DFT results

Task: estimate the r²SCAN+rVV10 result for Ba3MnSe5 [P63/m].
Answer: density 5.49 g/cm³ and cohesive energy 4.38 eV/atom

Experiment gives AsI3 (R-3) a density of 4.73 g/cm³ (hexagonal, 298 K) and a cohesive energy of 1.76 eV per atom (heats of formation).
Task: estimate the r²SCAN+rVV10 result for AsI3 [R-3].
Answer: density 5.01 g/cm³, energy above competing phases -77 meV/atom and cohesive energy 2.05 eV/atom

Q: What does DFT (r2SCAN) give for CrNbO4 [I41md]?
A: The largest atomic moment is 2.38 μB, the magnetisation is 0.00 T and the lead of parallel spins over the best other order is -3 meV per magnetic atom.

Q: What does DFT (r2SCAN) give for merwinite (Ca3MgSi2O8)?
A: The electronic permittivity by r2SCAN is 3.03.